{"formula": "CoZnTe2O6", "sg": "P21/c", "xc": "PBE0", "average volume per atom [Å^3/atom]": 12}
{"formula": "Ir2HfSc2", "sg": "P-3m1", "xc": "PET-OMAD-S (machine-learned potential)", "average volume per atom [Å^3/atom]": 19}
{"formula": "Cu3KRb2AsP", "sg": "R3m", "xc": "r2SCAN meta-GGA", "average volume per atom [Å^3/atom]": 26}
{"formula": "Sn4Rh5Ir3", "sg": "Pm", "xc": "PET-MAD-S 1.6 (machine-learned potential)", "average volume per atom [Å^3/atom]": 16}